Computed values

Formula & Case & Method & Remark & Energy referenced to the polar Pca21 structure [meV per formula unit] \\
\hline
La:ZrO2, monoclinic P21/c, with La on 6.25% of cation sites, compensating V_O on 1.56% and uncompensated V_O on 3.12% of O sites & σ = 0, single SQS configuration, Zr30La2O61 & HSE06 on r2SCAN+rVV10 geometries & not checked against measurements & -30.9 \\
monoclinic (P21/c) Hf0.75Zr0.25O2 with Ga on 12.5% of the cation sites and compensating vacancies on 3.12% of the O sites & stress-free, one quasi-random Hf21Zr7Ga4O62 cell & r²SCAN & not checked against measurements & -32.3 \\